[PET-OMat-S (machine-learned potential)] TiRhCoAl(110) surface [P4mm], film 6.4 angstroms in thickness: E_surf = 1.8 J m-2
[EAM (force field)] TiMo(010) surface [Cmmm], film 13.9 angstroms in thickness: E_surf = 1.8 J m-2
[PET-OMat-S (machine-learned potential)] CoCu(11-20) surface [P-6m2], film 6.1 angstroms in thickness: E_surf = 2.0 J m-2
[SevenNet-l3i5+D3(BJ) (machine-learned potential)] M'-YTaO4(010) surface [P2/c], film 11.1 angstroms in thickness: E_surf = 0.9 J m-2
[PBE] half-Heusler NiMnSb(110) surface [F-43m], film 6.3 angstroms in thickness: E_surf = 1.2 J m-2
[vdW-DF-C09] CdSnP2(11-20) surface [R3m], film 6.2 angstroms in thickness (remark: doubtful: it includes the strain energy of another functional's geometry): E_surf = 0.8 J m-2
[PBEsol] ordered W0.5Mo0.5Si2(110) surface [Cmme], film 7.8 angstroms in thickness: E_surf = 2.8 J m-2
[LDA] cinnabar-type HgTe(10-10) surface, film 6.9 angstroms in thickness (remark: doubtful: it includes the strain energy of another functional's geometry): E_surf = 0.4 J m-2
[r²SCAN] W5Mo2(100) surface [Fmmm], film 4.7 angstroms in thickness: E_surf = 4.0 J m-2
[PBEsol] rutile GeO2 [P42/mnm], (100) surface, 4.4 Å film: E_surf = 1.0 J m-2
[PBE] ordered Cs0.5Rb0.5(110) surface [Pm-3m], film 8.1 angstroms in thickness: E_surf = 0.1 J m-2
[r²SCAN+rVV10] NbSn2(010) surface [Fddd], film 7.4 angstroms in thickness (remark: doubtful: it includes the strain energy of another functional's geometry): E_surf = 1.4 J m-2
[PBE] FeB-type TiSi(100) surface, film 9.8 angstroms in thickness: E_surf = 2.3 J m-2
[EAM (force field)] Al2Cu(10-10) surface [P-3m1], film 7.5 angstroms in thickness: E_surf = 1.2 J m-2
[LDA] ordered In0.5Al0.5As0.5Sb0.5(11-20) surface [R3m], film 5.8 angstroms in thickness (remark: doubtful: it includes the strain energy of another functional's geometry): E_surf = 0.7 J m-2
[MACE-MPA-0 (machine-learned potential)] rhombohedral perovskite LaAlO3(11-20) surface, film 8.0 angstroms in thickness: E_surf = 1.1 J m-2
[r²SCAN] LaNi2Si(11-20) surface [R-3m], film 6.0 angstroms in thickness: E_surf = 1.5 J m-2
[MACE-MPA-0 (machine-learned potential)] CoPdSi2 [P21], (100) surface, 9.2 Å film: E_surf = 1.1 J m-2
[WC] gamma''-FeN(110) surface, film 7.5 angstroms in thickness: E_surf = 1.8 J m-2
[PBEsol] eta-Hf3N2(11-20) surface, film 11.2 angstroms in thickness: E_surf = 2.7 J m-2
[PBE] rutile-type ZnF2(110) surface, film 13.6 angstroms in thickness: E_surf = 0.4 J m-2
[PBEsol] Th2Ag(101) surface [I4/mcm], film 11.3 angstroms in thickness: E_surf = 1.4 J m-2
[SevenNet-0 (machine-learned potential)] TiVO4(010) surface [Cmmm], film 9.8 angstroms in thickness: E_surf = 0.5 J m-2
[r²SCAN] ordered Ga0.8Al0.2P(11-20) surface [R3m], film 7.7 angstroms in thickness (remark: doubtful: it includes the strain energy of another functional's geometry): E_surf = 0.9 J m-2